First-principles data

## LiThCu4 (11-22) (space group P6_3mc)
DFT (r2SCAN) results
surface energy: 1.4 J/m2

## BaMg30B42 (space group P31m)
DFT (r2SCAN) results
surface energy of the lowest termination of the easiest face: 1.58 J/m²
work function of the lowest termination of the easiest face: 3.18 eV

## NaHgZn2InTe5 (space group P2_12_12_1)
r2SCAN+rVV10 results
magnetic moment: 0.0 μB/atom

## La2AcNi6B6C3 (112) (space group I4/mmm), ISPIN = 1
DFT (r2SCAN) results
surface energy: 1.4 J/m2

## La2GeTe (space group R-3m)
hybrid DFT (HSE06) results
volume: 33 Å³/atom

## GeV2O4(OH)2 (space group Pnma)
r2SCAN+U results
largest atomic moment: 1.51 μB
magnetisation: 0.00 T
lead of parallel spins over the best other order: -32.3 meV per magnetic atom

## KMn2(PO4)3 (space group R-3c)
r2SCAN+U results
magnetic moment: 0.0 μB/atom

## orthorhombic Y-123 (012)
DFT (r2SCAN) results
work function: 4.7 eV
experiment: Ba2YCu3O7 (Pmmm): work function 6.1 eV (approximate)

## BaPaReN4 (space group P4/nmm)
r2SCAN+rVV10 results
volume: 14 Å³/atom

## Zr28Ti8In8Pb5SnC20Bi6Te (space group Cm)
DFT (r2SCAN) results
volume: 19 Å³/atom

## Sr3Lu2Si3O12 (space group Ia-3d)
DFT (r2SCAN) results
formation energy: -3.4 eV/atom

## VO(AsO4) (space group P42/mbc)
r2SCAN+rVV10 results
formation energy: -1.9 eV/atom

## m-hafnia
DFT (r2SCAN) results
elongation of the equilibrium shape: 1.05
flatness of the equilibrium shape: 1.12
share of the equilibrium shape on its main form of face: 48 %
mean surface energy of the equilibrium shape: 1.40 J/m²
formation energy of a 5 nm particle: -3.666 eV per atom
sphericity of the equilibrium shape: 0.89

## Nb3O4N2 (100) (space group P4_2/n)
DFT (r2SCAN) results
ionization potential: 5.0 eV

## CaIrGe3 (space group I4mm)
DFT (r2SCAN) results
volume: 19 Å³/atom

## α-ZnP2 (space group P43212)
r2SCAN+rVV10 results
magnetic moment: 0.0 μB/atom

## LaAl3C3 (space group R3m)
DFT (r2SCAN) results
volume: 14 Å³/atom

## Sc7N9 (space group P4/mmm)
DFT (r2SCAN) results
magnetic moment: 0.0 μB/atom

## Cs2BiS2 (space group Pc)
r2SCAN+rVV10 results
bulk modulus: 15 GPa

## W17FeSi36 (space group P4/mmm)
DFT (r2SCAN) results
density: 9.65 g/cm³
energy above competing phases: 23 meV/atom
cohesive energy: 5.99 eV/atom
states at Fermi level: 0.07 per eV per atom

## K2Na13 (210) (space group P4_2/mnm)
DFT (r2SCAN) results
surface energy: 0.2 J/m2

## AgHgCd2InTeS4 (space group C222_1)
r2SCAN+rVV10 results
density: 5.67 g/cm³
energy above competing phases: 51 meV/atom
cohesive energy: 2.93 eV/atom

## Ni6In2C (space group Fm-3m)
DFT (r2SCAN) results
formation energy: -0.1 eV/atom

## K3Na2Ag3Sn4O12 (space group C2/m), palladium dopant on a silver site (Pd_Ag)
r2SCAN, against HSE06's band edges results
defect's donor level, below the conduction-band bottom: 1.84 eV
defect's acceptor level, above the valence-band top: 2.07 eV
defect's deepest level, from the nearer band edge: 0.66 eV
peak of the defect's emission: 1.52 eV
defect's classical barrier to capture: 1.82 eV